formula	symmetry	system	functional	remark	ω$_{max}$(Γ) [cm⁻¹]
monoclinic copper aluminium ditelluride (CuAlTe$_2$)	Pm, #6	at 1.5 GPa	PET-OMAD-S+D3(BJ) (machine-learned potential)	doubtful; without LO-TO splitting	366
Y2N	R-3m	-	r2SCAN	without LO-TO splitting	379
hexagonal intermetallic YRuAl	P$\bar{6}$2m, #189	-	PET-OMAD-S (machine-learned potential)	without LO-TO splitting	335
rhombohedral palladium silicide Pd$_3$Si$_2$	R$\bar{3}$m, #166	-	r2SCAN	without LO-TO splitting	383